{"compound": "organosilicate glass (SiCOH) with two methyl groups to three Si (modelled as Si27C18O45H54)", "system": "reaction Si-CH3 + H2S → Si-SH + CH4 of one molecule with one Si-CH3 bond, at one 1.84 Å bond picked as typical, with the attacked Si bonded to 3 O and 1 C, and the leaving C to 3 H and 1 Si at angles of 111°, 111° and 111° to the bond", "method": "r2SCAN+rVV10", "remark": "the glass is a bond-switching model", "theoretical band gap E_g at Γ of the pristine host (no molecule present) [eV]": 6.12, "theoretical E_g(Γ) of the cell in the reactant complex [eV]": 5.01, "theoretical electronic gap of the cell at k = 0 in the transition state (TS) [eV]": 4.47, "theoretical E_g(Γ) of the product cell [eV]": 5.33}
{"compound": "glassy InGaZnO4", "system": "reaction Zn-O + H2O → Zn-OH + H-O of one molecule with one Zn-O bond, at one 1.99 Å bond picked for a low product, with the attacked Zn bonded to 4 O, and the leaving O to 1 Ga, 1 Zn and 1 In at angles of 100° and 116° to the bond", "method": "r2SCAN+rVV10", "remark": "a learned potential made the glass; the molecule falls apart with no barrier", "theoretical E_g(Γ) of the product cell [eV]": 1.52}
{"compound": "glassy Ta3N5", "system": "reaction Ta-N + HF → Ta-F + H-N of one molecule with one Ta-N bond, at one 2.11 Å bond picked for a low transition state, with the attacked Ta bonded to 7 N, and the leaving N to 3 Ta at angles of 91° and 138° to the bond", "method": "PBE0-D3(BJ) on r2SCAN+rVV10 geometries", "remark": "a learned potential made the glass", "theoretical band gap E_g at Γ of the pristine host (no molecule present) [eV]": 2.97}
{"compound": "glassy ZrSiO4", "system": "reaction Zr-O + H2O → Zr-OH + H-O of one molecule with one Zr-O bond, at one 2.23 Å bond picked as typical, with the attacked Zr bonded to 7 O, and the leaving O to 4 Zr at angles of 97°, 109° and 140° to the bond", "method": "PBE0-D3(BJ) on r2SCAN+rVV10 geometries", "remark": "a learned potential made the glass; the attacked bond doesn't fully break", "theoretical electronic gap of the cell at k = 0 in the transition state (TS) [eV]": 6.29, "theoretical E_g(Γ) of the product cell [eV]": 6.38}
{"compound": "glassy Al2SiO5", "system": "reaction Si-O + NH3 → Si-NH2 + H-O of one molecule with one Si-O bond, at one 1.61 Å bond picked as typical, with the attacked Si bonded to 4 O, and the leaving O to 1 Si and 1 Al at an angle of 150° to the bond", "method": "PBE0-D3(BJ) on r2SCAN+rVV10 geometries", "remark": "a learned potential made the glass", "theoretical band gap E_g at Γ of the pristine host (no molecule present) [eV]": 6.51, "theoretical E_g(Γ) of the cell in the reactant complex [eV]": 6.64}
{"compound": "amorphous In2O3", "system": "reaction In-O + H2O → In-OH + H-O of one molecule with one In-O bond, at one 2.19 Å bond picked as typical, with the attacked In bonded to 6 O, and the leaving O to 4 In at angles of 98°, 106° and 108° to the bond", "method": "PBE0-D3(BJ) on r2SCAN+rVV10 geometries", "remark": "a learned potential made the glass", "theoretical band gap E_g at Γ of the pristine host (no molecule present) [eV]": 2.93}
{"compound": "borophosphosilicate glass with three B and two P to 14 Si (modelled as Si28B6P4O75)", "system": "reaction P=O + NH3 → P(NH2)-OH of one molecule with one P=O bond, at one 1.45 Å bond picked for a low transition state, with the attacked P bonded to O at 1.45, O at 1.56, O at 1.57 and O at 1.58 Å, and the double bond's O to P at 1.45 Å, the 1st of 2 such", "method": "PBE0-D3(BJ) on r2SCAN+rVV10 geometries", "remark": "the glass is a bond-switching model", "theoretical band gap E_g at Γ of the pristine host (no molecule present) [eV]": 7.77, "theoretical E_g(Γ) of the cell in the reactant complex [eV]": 6.74, "theoretical electronic gap of the cell at k = 0 in the transition state (TS) [eV]": 6.74, "theoretical E_g(Γ) of the product cell [eV]": 6.59}
{"compound": "Si32C16O48H32 supercell representing OSG (SiCOH) with one CH2 bridge per three oxygen bridges", "system": "reaction Si-C + HCl → Si-Cl + H-C of one molecule with one Si-C bond, at one 1.9 Å bond picked for a low product, with the attacked Si bonded to 1 O and 3 C, and the leaving C to 2 H and 2 Si at angles of 108°, 109° and 117° to the bond", "method": "PBE0-D3(BJ) on r2SCAN+rVV10 geometries", "remark": "the glass is a bond-switching model", "theoretical band gap E_g at Γ of the pristine host (no molecule present) [eV]": 7.13, "theoretical E_g(Γ) of the cell in the reactant complex [eV]": 7.10, "theoretical electronic gap of the cell at k = 0 in the transition state (TS) [eV]": 6.26, "theoretical E_g(Γ) of the product cell [eV]": 7.20}
{"compound": "amorphous Al2O3", "system": "reaction Al-O + H2 → Al-H + H-O of one molecule with one Al-O bond, at one 1.79 Å bond picked as typical, with the attacked Al bonded to 5 O, and the leaving O to 3 Al at angles of 121° and 129° to the bond", "method": "PBE0-D3(BJ) on r2SCAN+rVV10 geometries", "remark": "a learned potential made the glass; the attacked bond doesn't fully break; a higher saddle may lie on the way", "theoretical electronic gap of the cell at k = 0 in the transition state (TS) [eV]": 5.19}
{"compound": "amorphous SiCN:H with a hydrogen content of 21 at.% (simulation cell Si46N32C26H28)", "system": "reaction Si-H + NH3 → Si-NH2 + H2 of one molecule with one Si-H bond, at one 1.49 Å bond picked as typical, with the attacked Si bonded to 1 H, 1 N and 2 C, and the leaving H to 1 Si", "method": "PBE0-D3(BJ) on r2SCAN+rVV10 geometries", "remark": "the glass is a bond-switching model; this glass's gap and easiest reactions may be those of defects", "theoretical band gap E_g at Γ of the pristine host (no molecule present) [eV]": 4.64, "theoretical E_g(Γ) of the cell in the reactant complex [eV]": 4.69, "theoretical E_g(Γ) of the product cell [eV]": 4.75}
{"compound": "glassy Si4O5N2", "system": "reaction Si-N + NH3 → Si-NH2 + H-N of one molecule with one Si-N bond, at one 1.84 Å bond picked for a low transition state and for a low product, with the attacked Si bonded to 3 O and 1 N, and the leaving N to 3 Si at angles of 110° and 142° to the bond", "method": "PBE0-D3(BJ) on r2SCAN+rVV10 geometries", "remark": "a learned potential made the glass; the molecule falls apart with no barrier", "theoretical E_g(Γ) of the product cell [eV]": 6.41}
{"compound": "a-BN with sp² hybridization", "system": "reaction B-N + H2 → B-H + H-N of one molecule with one B-N bond, at one 1.44 Å bond picked as typical, with the attacked B bonded to 3 N, and the leaving N to 3 B at angles of 110° and 119° to the bond", "method": "r2SCAN+rVV10", "remark": "the glass is a bond-switching model", "theoretical band gap E_g at Γ of the pristine host (no molecule present) [eV]": 2.40, "theoretical E_g(Γ) of the cell in the reactant complex [eV]": 2.41, "theoretical electronic gap of the cell at k = 0 in the transition state (TS) [eV]": 2.39, "theoretical E_g(Γ) of the product cell [eV]": 2.39}
{"compound": "glassy SiO2", "system": "reaction Si-O + HCl → Si-Cl + H-O of one molecule with one Si-O bond, at one 1.62 Å bond picked as typical, with the attacked Si bonded to 4 O, and the leaving O to 2 Si at an angle of 140° to the bond", "method": "PBE0-D3(BJ) on r2SCAN+rVV10 geometries", "remark": "a learned potential made the glass; the attacked bond doesn't fully break", "theoretical electronic gap of the cell at k = 0 in the transition state (TS) [eV]": 6.79, "theoretical E_g(Γ) of the product cell [eV]": 7.00}
{"compound": "hydrogenated amorphous silicon carbonitride (SiCN:H) with 39% H (modelled as Si36N22C28H54)", "system": "reaction Si-CH3 + HCl → Si-Cl + CH4 of one molecule with one Si-CH3 bond, at one 1.87 Å bond picked for a low transition state and for a low product, with the attacked Si bonded to 2 N and 2 C, and the leaving C to 3 H and 1 Si at angles of 110°, 111° and 113° to the bond", "method": "PBE0-D3(BJ) on r2SCAN+rVV10 geometries", "remark": "the glass is a bond-switching model", "theoretical band gap E_g at Γ of the pristine host (no molecule present) [eV]": 5.67, "theoretical E_g(Γ) of the cell in the reactant complex [eV]": 5.69, "theoretical E_g(Γ) of the product cell [eV]": 5.68}
{"compound": "amorphous hydrogenated silicon nitride (SiN:H) with 20 atomic percent hydrogen (simulation cell Si44N62H26)", "system": "reaction Si-H + H2 → Si-H + H2 of one molecule with one Si-H bond, at one 1.48 Å bond picked as typical, with the attacked Si bonded to 1 H and 3 N, and the leaving H to 1 Si", "method": "PBE0-D3(BJ) on r2SCAN+rVV10 geometries", "remark": "the glass is a bond-switching model", "theoretical band gap E_g at Γ of the pristine host (no molecule present) [eV]": 6.19, "theoretical E_g(Γ) of the cell in the reactant complex [eV]": 6.20, "theoretical electronic gap of the cell at k = 0 in the transition state (TS) [eV]": 5.87, "theoretical E_g(Γ) of the product cell [eV]": 6.19}
{"compound": "amorphous TiO2", "system": "reaction Ti-O + NH3 → Ti-NH2 + H-O of one molecule with one Ti-O bond, at one 1.79 Å bond picked for a low product, with the attacked Ti bonded to 5 O, and the leaving O to 2 Ti at an angle of 138° to the bond", "method": "PBE0-D3(BJ) on r2SCAN+rVV10 geometries", "remark": "a learned potential made the glass; the attacked bond doesn't fully break", "theoretical electronic gap of the cell at k = 0 in the transition state (TS) [eV]": 4.70, "theoretical E_g(Γ) of the product cell [eV]": 4.95}
{"compound": "fluorinated silicate glass (SiOF) containing 7 at.% F (Si36F8O68 cell)", "system": "reaction Si-O + H2 → Si-H + H-O of one molecule with one Si-O bond, at one 1.62 Å bond picked as typical, with the attacked Si bonded to 4 O, and the leaving O to 2 Si at an angle of 128° to the bond", "method": "PBE0-D3(BJ) on r2SCAN+rVV10 geometries", "remark": "the glass is a bond-switching model; a higher saddle may lie on the way", "theoretical electronic gap of the cell at k = 0 in the transition state (TS) [eV]": 7.04}
{"compound": "a-SiC:H with 42 at.% H (modeled as Si40C44H60)", "system": "reaction Si-Si + HF → Si-F + H-Si of one molecule with one Si-Si bond, at one 2.47 Å bond picked for a low transition state, with the attacked Si bonded to 3 C and 1 Si, and the leaving Si to 3 C and 1 Si at angles of 101°, 110° and 119° to the bond", "method": "PBE0-D3(BJ) on r2SCAN+rVV10 geometries", "remark": "the glass is a bond-switching model", "theoretical band gap E_g at Γ of the pristine host (no molecule present) [eV]": 4.67, "theoretical E_g(Γ) of the cell in the reactant complex [eV]": 4.67, "theoretical electronic gap of the cell at k = 0 in the transition state (TS) [eV]": 4.71, "theoretical E_g(Γ) of the product cell [eV]": 4.75}
{"compound": "amorphous hydrogenated silicon with 10 at.% hydrogen content (simulated as H12Si108)", "system": "reaction Si-H + H2 → Si-H + H2 of one molecule with one Si-H bond, at one 1.5 Å bond picked as typical, with the attacked Si bonded to H at 1.50, Si at 2.33, Si at 2.35 and Si at 2.48 Å, and the leaving H to 1 Si", "method": "PBE0-D3(BJ) on r2SCAN+rVV10 geometries", "remark": "a learned potential made the glass", "theoretical band gap E_g at Γ of the pristine host (no molecule present) [eV]": 2.23, "theoretical E_g(Γ) of the cell in the reactant complex [eV]": 2.23, "theoretical electronic gap of the cell at k = 0 in the transition state (TS) [eV]": 2.07, "theoretical E_g(Γ) of the product cell [eV]": 2.23}
{"compound": "PSG with a 1:8 P:Si atomic ratio (modeled as Si32P4O74)", "system": "reaction P-O + H2 → P-H + H-O of one molecule with one P-O bond, at one 1.55 Å bond picked for a low transition state, with the attacked P bonded to 4 O, and the leaving O to 1 P and 1 Si at an angle of 147° to the bond", "method": "PBE0-D3(BJ) on r2SCAN+rVV10 geometries", "remark": "the glass is a bond-switching model; the highest of 2 saddles; the H passes by way of another atom; a higher saddle may lie on the way", "theoretical electronic gap of the cell at k = 0 in the transition state (TS) [eV]": 6.07}
{"compound": "organosilicate glass (SiCOH) with one methyl group to three Si (modelled as Si30C10O55H30)", "system": "reaction Si-O + HCl → Si-Cl + H-O of one molecule with one Si-O bond, at one 1.62 Å bond picked as typical, with the attacked Si bonded to 4 O, and the leaving O to 2 Si at an angle of 137° to the bond", "method": "r2SCAN+rVV10", "remark": "the glass is a bond-switching model; the highest of 2 saddles; a higher saddle may lie on the way", "theoretical electronic gap of the cell at k = 0 in the transition state (TS) [eV]": 5.61}
{"compound": "glassy SrTiO3", "system": "reaction Ti-O + H2O → Ti-OH + H-O of one molecule with one Ti-O bond, at one 1.8 Å bond picked for a low transition state, with the attacked Ti bonded to 5 O, and the leaving O to 1 Ti and 3 Sr at angles of 100°, 100° and 106° to the bond", "method": "r2SCAN+rVV10", "remark": "a learned potential made the glass; the attacked bond doesn't fully break", "theoretical E_g(Γ) of the product cell [eV]": 3.54}
{"compound": "amorphous SiOₓ with x = 1.75 (modelled as Si40O70)", "system": "reaction Si-Si + HF → Si-F + H-Si of one molecule with one Si-Si bond, at one 2.32 Å bond picked as typical, with the attacked Si bonded to 3 O and 1 Si, and the leaving Si to 3 O and 1 Si at angles of 104°, 114° and 115° to the bond", "method": "r2SCAN+rVV10", "remark": "the glass is a bond-switching model", "theoretical band gap E_g at Γ of the pristine host (no molecule present) [eV]": 4.81, "theoretical E_g(Γ) of the cell in the reactant complex [eV]": 4.80, "theoretical electronic gap of the cell at k = 0 in the transition state (TS) [eV]": 4.87, "theoretical E_g(Γ) of the product cell [eV]": 4.85}
{"compound": "SiBCN (amorphous, 8 at% H, model formula Si28B24N54C8H10)", "system": "reaction B-N + NH3 → B-NH2 + H-N of one molecule with one B-N bond, at one 1.51 Å bond picked for a low product, with the attacked B bonded to 3 N, and the leaving N to 1 B and 2 Si at angles of 96° and 105° to the bond", "method": "PBE0-D3(BJ) on r2SCAN+rVV10 geometries", "remark": "the glass is a bond-switching model; this glass's gap and easiest reactions may be those of defects; the search may have missed a lower form", "theoretical electronic gap of the cell at k = 0 in the transition state (TS) [eV]": 3.85}
{"compound": "glassy Si2N2O", "system": "reaction Si-N + HBr → Si-Br + H-N of one molecule with one Si-N bond, at one 1.76 Å bond picked as typical, with the attacked Si bonded to 1 O and 3 N, and the leaving N to 3 Si at angles of 134° and 139° to the bond", "method": "PBE0-D3(BJ) on r2SCAN+rVV10 geometries", "remark": "a learned potential made the glass; the molecule splits at another bond first", "theoretical E_g(Γ) of the product cell [eV]": 5.80}
{"compound": "glassy HfAl2O5", "system": "reaction Al-O + NH3 → Al-NH2 + H-O of one molecule with one Al-O bond, at one 1.79 Å bond picked as typical, with the attacked Al bonded to 4 O, and the leaving O to 1 Al and 2 Hf at angles of 120° and 128° to the bond", "method": "PBE0-D3(BJ) on r2SCAN+rVV10 geometries", "remark": "a learned potential made the glass; the attacked bond doesn't fully break", "theoretical E_g(Γ) of the product cell [eV]": 6.33}
{"compound": "amorphous Y2Si2O7", "system": "reaction Y-O + H2O → Y-OH + H-O of one molecule with one Y-O bond, at one 2.31 Å bond picked as typical, with the attacked Y bonded to 7 O, and the leaving O to 1 Si and 2 Y at angles of 87° and 127° to the bond", "method": "PBE0-D3(BJ) on r2SCAN+rVV10 geometries", "remark": "a learned potential made the glass", "theoretical band gap E_g at Γ of the pristine host (no molecule present) [eV]": 6.63, "theoretical E_g(Γ) of the cell in the reactant complex [eV]": 6.70}
{"compound": "glassy HfO2", "system": "reaction Hf-O + HCl → Hf-Cl + H-O of one molecule with one Hf-O bond, at one 1.92 Å bond picked for a low transition state and for a low product, with the attacked Hf bonded to 7 O, and the leaving O to 2 Hf at an angle of 113° to the bond", "method": "PBE0-D3(BJ) on r2SCAN+rVV10 geometries", "remark": "a learned potential made the glass", "theoretical band gap E_g at Γ of the pristine host (no molecule present) [eV]": 6.44}
{"compound": "amorphous Ga2O3", "system": "reaction Ga-O + H2O → Ga-OH + H-O of one molecule with one Ga-O bond, at one 1.93 Å bond picked for a low transition state, with the attacked Ga bonded to 4 O, and the leaving O to 3 Ga at angles of 93° and 137° to the bond", "method": "PBE0-D3(BJ) on r2SCAN+rVV10 geometries", "remark": "a learned potential made the glass; the molecule falls apart with no barrier", "theoretical E_g(Γ) of the product cell [eV]": 4.43}
{"compound": "amorphous SiO_x (x = 1.5) in a supercell of composition Si44O66", "system": "reaction Si-Si + HF → Si-F + H-Si of one molecule with one Si-Si bond, at one 2.33 Å bond picked for a low transition state, with the attacked Si bonded to 2 O and 2 Si, and the leaving Si to 2 O and 2 Si at angles of 101°, 111° and 122° to the bond", "method": "PBE0-D3(BJ) on r2SCAN+rVV10 geometries", "remark": "the glass is a bond-switching model; the highest of 2 saddles", "theoretical electronic gap of the cell at k = 0 in the transition state (TS) [eV]": 4.41}
{"compound": "OH-containing amorphous SiO2 (OH/Si molar ratio 1/6, cell composition Si36O75H6)", "system": "reaction Si-O + H2 → Si-H + H-O of one molecule with one Si-O bond, at one 1.61 Å bond picked as typical, with the attacked Si bonded to 4 O, and the leaving O to 2 Si at an angle of 134° to the bond", "method": "r2SCAN+rVV10", "remark": "the glass is a bond-switching model", "theoretical band gap E_g at Γ of the pristine host (no molecule present) [eV]": 6.12, "theoretical E_g(Γ) of the cell in the reactant complex [eV]": 6.07, "theoretical electronic gap of the cell at k = 0 in the transition state (TS) [eV]": 5.41, "theoretical E_g(Γ) of the product cell [eV]": 6.00}
{"compound": "H-free a-SiO_xC_y with 9 at.% C (cell composition Si42C10O64)", "system": "reaction Si-O + H2O → Si-OH + H-O of one molecule with one Si-O bond, at one 1.61 Å bond picked as typical, with the attacked Si bonded to 4 O, and the leaving O to 2 Si at an angle of 129° to the bond", "method": "r2SCAN+rVV10", "remark": "the glass is a bond-switching model", "theoretical band gap E_g at Γ of the pristine host (no molecule present) [eV]": 5.29, "theoretical E_g(Γ) of the cell in the reactant complex [eV]": 5.30}